DFT results

Task: estimate the HSE result for K3H2GeNO3 (P-1).
Answer: lattice parameter a 6.412 angstrom, cell parameter along the b axis 6.727 angstrom and unit-cell parameter c 7.219 angstrom

Q: What does rev-vdW-DF2 give for a (010) slab of SnGe4Te5 (Cm) (6.3 Å thick film)?
A: The electron affinity is 4.29 eV.

Q: What does r2SCAN+D3(BJ)-ATM give for Cu2InSeS2 (Cc)?
A: The E_form is -0.53 eV per atom.

Q: What does MACE-MPA-0+D3(BJ) (machine-learned potential) give for a neutral interstitial Li atom in Cs4Au2AsBi (Amm2) (32 atoms per supercell, pure elements as reference)?
A: The formation energy is 0.28 eV.

Q: What does HSE give for substitutional Cl on the O site (site 2 of 4) in KIO3 (potassium iodate) (R3) (1 of 24 replaced)?
A: The calculated energy separation between the highest filled and lowest empty states is 0.000 eV.

Task: estimate the PET-OMat-S (machine-learned potential) result for TlMnAsI6 (P312).
Answer: isotropic shear modulus μ (Hill approximation) 5.86 GPa, Young's modulus E in the Hill approximation 15.23 GPa, elastic stiffness constant C11 27.63 GPa, elastic stiffness constant C12 11.88 GPa, elastic stiffness constant C13 8.54 GPa and elastic stiffness constant C33 12.50 GPa

Task: estimate the MACE-MPA-0 (machine-learned potential) result for Zr3Ti3CoSeS (P-6).
Answer: isotropic shear modulus μ (Hill approximation) 58.52 GPa, Young's modulus E in the Hill approximation 154.7 GPa, highest Gamma-point phonon wavenumber of the calculated cell 274.0 cm^-1, enthalpy of mixing ΔH_mix from the P-62m end members Zr3Ti3CoSe2 and Zr3Ti3CoS2 -2.556 meV/atom, Poisson's ratio νH in the Hill approximation 0.322 and polycrystalline longitudinal sound velocity 5.881 km s⁻¹

Q: What does r2SCAN+D3(BJ) give for TiTe (titanium(II) telluride) (P4/nmm)?
A: The mean density of states in a window of roughly ±0.2 eV centred on EF is 0.637 states/eV per atom and the mean carrier speed at the Fermi energy is 2.363 10⁵ m/s.

Q: What does GGA-PBEsol give for a neutral missing Si atom (site 1 of 5) in Si5C (P2/m) (Si-rich limit, 24-atom supercell)?
A: The formation energy is 1.48 eV.

Task: estimate the r2SCAN+rVV10+SOC result for a sheet of Ge2SnF8 (C2/m) (thickness of 2 layers).
Answer: electron affinity 3.38 eV

Q: What does BLYP give for a (100) slab of ZrIrPtZn (I-4m2) (8.2 Å thick film)?
A: The mean density of states in a window of roughly ±0.2 eV centred on EF is 0.627 states/eV per atom.

Q: What does DFT-LDA give for substitutional Nb on the Ti site in HfTi2B4 (Immm) (1 of 10 replaced)?
A: The mean density of states in a window of roughly ±0.4 eV centred on EF is 0.343 states/eV per atom.

Task: estimate the r²SCAN result for substitutional Ca on the Sn site in stannite-type copper zinc tin selenide (1 of 4 replaced).
Answer: lattice parameter a 5.688 angstrom, unit-cell parameter c 11.56 angstrom, average nearest-neighbor distance at the 4-coordinate dopant site 2.757 angstrom and ΔV/V (per-atom volumes) 1.136 %

Q: What does r²SCAN give for a neutral missing Al atom (site 1 of 3) in Ag3ZnAl6 (P-3m1) (40-atom simulation cell)?
A: The mean density of states in a window of roughly ±0.4 eV centred on EF is 0.330 states/eV per atom.

Task: estimate the HSE06+D3 result for Pt3SeS5 (Cm).
Answer: average interlayer spacing 5.189 angstrom

Task: estimate the TM result for a neutral missing Sb atom (site 7 of 7) in InGa5AlSb7 (Cm) (42 atoms per supercell, pure elements as reference) (remark: doubtful: it includes the strain energy of another functional's geometry).
Answer: formation energy 2.75 eV